1. the reaction SiClI2* → SiClI* + I* on Si-terminated ZrSi2(021) (axes c < a < b): optB88-vdW//rev-vdW-DF2 (remark: not checked against measurements) Δ_rE for separately adsorbed species -0.86 eV
2. substitutional W at a site 2.2 Å below the Nb(110) surface: r2SCAN+rVV10 on rescaled rev-vdW-DF2 geometries (remark: the same calculation in rev-vdW-DF2 missed its lab check on pure metals) W_Nb defect formation energy with chemical potentials from solid W and solid Nb -0.07 eV, E_seg (vs. equivalent site 4.6 Å deep, negative when this site is preferred) 0.04 eV
3. gaseous Sn(O)H, name: hydridooxotin: ωB97X-D3(BJ) Hirshfeld charge of the tin atom 0.41 e, Hirshfeld charge of the oxygen atom -0.31 e, Hirshfeld charge of the hydrogen atom -0.10 e, spin population (Hirshfeld) of the tin atom 0.06, spin population (Hirshfeld) of the oxygen atom 0.84, spin population (Hirshfeld) of the hydrogen atom 0.10
4. cubic GaSb (F-43m), 1/6[11-2](111) slip, glide set, 3% normal extension of the slip plane, enthalpy-type fault energy at the fixed normal stress this strain produces: PBEsol on r2SCAN geometries (remark: not checked against measurements) unstable stacking energy, atoms relaxed only perpendicular to the fault plane 929 mJ/m², generalized stacking fault energy (GSFE) at the end of the slip path, relaxed only normal to the fault plane 45.4 mJ/m²
5. Ta at the coincidence interface of Cu(111) with Ta-terminated WC-type TaN(0001), one solute atom per 0.66 nm², with TaN strained -0.6% and -0.6% to fit a 4:3 surface-cell match at 30° rotation: r2SCAN meta-GGA (remark: not checked against measurements; an idealized interface, with no sites tried inside the TaN; the host has moments that may be an artifact; the conductor would break within itself first) ΔE_seg^s, bulk Cu substitutional site → Cu fracture surface (negative if segregation is favored) -0.04 eV
6. the aqueous reaction NH2OH + Ga(OH)2(OGa(OH)2(H2O))(H2O) → Ga(OH)2(ONH2)(H2O) + Ga(OH)3(H2O), undissociated molecules at 1 mol/L in pure water, no explicit solvent: DLPNO-CCSD(T)/CBS//B3LYP-D4 plus ωB97M-V/SMD solvation (remark: checked against only a few measurements) ΔG_rxn at 25 °C 13.1 kJ/mol
7. H overlayer of adatoms on Al-terminated Al3Ta(110), cell cross-section 1.4 nm^2: rev-vdW-DF2 WF at 0.7 per nm² 4.08 eV, adsorbate Bader charge, averaged over the adlayer, at 0.7 adsorbates/nm² -0.85 e, WF at 6.5 per nm² 4.07 eV, adsorbate Bader charge, averaged over the adlayer, at 6.5 adsorbates/nm² -0.73 e, WF at 8.6 per nm² 4.13 eV, adsorbate Bader charge, averaged over the adlayer, at 8.6 adsorbates/nm² -0.73 e
8. amorphous phase of In-Ga-Zn-O with 5:1:3 cation stoichiometry, H atom (of a hydroxyl; nearest O at 1.082 and 1.38 Å; its O has Ga at 1.95 Å (which has 4 O), Zn at 1.96 Å (4 O), In at 2.43 Å (5 O)) at interstitial H (charge -1; as a hydroxyl; nearest metals Zn at 2.4 Å, Ga at 2.5 Å, In at 2.6 Å, In at 2.7 Å and In at 2.8 Å): LAK on r2SCAN geometries (remark: such values missed their lab check, which had only other elements; a learned potential made the glass; metals trap two of the electrons, and in HSE06 such forms are almost never as stable as charge +1) NQCC C_Q for ²H 0.060 MHz, quadrupole asymmetry parameter η 0.17
9. the gas-phase reaction Sb(SH)3 → Sb(SH)2 + SH: CCSD(T)//PBE0-D3(BJ) (remark: not checked against measurements) ΔH_diss(298 K) of the bond 244.7 kJ/mol
10. gas-phase reaction NbBr5 + NH3 → NbBr4(NH2) + HBr: transition-state theory on CCSD(T)//PBE0-D3(BJ) (remark: not checked against measurements; the barrier from the reactants' complex may be much higher) log10 of the pseudo-first-order rate coefficient (s⁻¹) at 200 °C under 100 Pa of the co-reactant -1.5, log10 of the pseudo-first-order rate coefficient (s⁻¹) at 300 °C under 100 Pa of the co-reactant -0.8, log10 of the pseudo-first-order rate coefficient (s⁻¹) at 400 °C under 100 Pa of the co-reactant -0.4
11. reaction CoCp(CO)2* → CoCp(CO)* + CO* on Co/Si-terminated CoSi(100): harmonic transition-state theory on RPBE//rev-vdW-DF2 log10 k_f(200 °C) in s⁻¹ 7.5, log10 k_f(300 °C) in s⁻¹ 8.4, log10 k_f(400 °C) in s⁻¹ 9.0, log10 of the reverse rate constant in s⁻¹ at 300 °C, per site at unit coverages -2.3, log10 of the probability of reaction per surface impingement from the gas at 300 °C -3.4
12. gas-phase abstraction Mo(PhEt)2 + OH → Mo(cyclo[C(CHCH3)CHCHCHCHCH])(PhEt) + H2O, PhEt: ethylbenzene: PBE0-D3(BJ)//ωB97X-D3(BJ) (remark: the same calculation in ωB97M-V missed its lab check on activation energies) enthalpic barrier at 298 K from infinitely separated reactants along the doublet reaction path -101.0 kJ/mol
13. Lu-doped wurtzite AlN with Lu on 8.33% of cation sites, single-domain (0001) epitaxial film, +2% biaxial strain, alloy modeled by one Al44Lu4N48 SQS: DFT (PBEsol) (remark: the same calculation in r2SCAN+rVV10 missed its lab check) effective d33 of a film clamped by its substrate, along the film normal 8.99 pm/V
14. (110) face of germanium capped with hydrogen atoms, reaction Si3H8(g) + H* → SiH3* + Si2H6(g) (exchange with a surface group; the two bonds swap partners) at a surface Ge atom, periodic surface cell, 1.36 nm²: r2SCAN+rVV10 ΔE_ZPE of the intrinsic activation barrier (adsorbed state → TS) -0.03 eV, ZPE correction to the transition state energy, referenced to the separated reactants -0.01 eV, change in zero-point energy on adsorption, before reaction 0.03 eV, ZPE(separated products) − ZPE(separated reactants) 0.01 eV
15. exchange reaction WF6(g) + Si2H6(g) → WHF5(g) + SiH3SiH2F(g): transition-state theory with Eckart tunneling on PBE0-D3(BJ)//ωB97X-D3(BJ) (remark: not checked against measurements) common logarithm of the high-pressure limiting rate coefficient in cm³ molecule⁻¹ s⁻¹ at 100 °C -29.5, common logarithm of the high-pressure limiting rate coefficient in cm³ molecule⁻¹ s⁻¹ at 200 °C -26.2, common logarithm of the high-pressure limiting rate coefficient in cm³ molecule⁻¹ s⁻¹ at 300 °C -24.0, common logarithm of the high-pressure limiting rate coefficient in cm³ molecule⁻¹ s⁻¹ at 400 °C -22.5
16. gas-phase reaction Mg(OiPr)2 → Mg(OH)(OiPr) + propene: CCSD(T)//PBE0-D3(BJ) (remark: not checked against measurements) 298 K reaction enthalpy 55.8 kJ/mol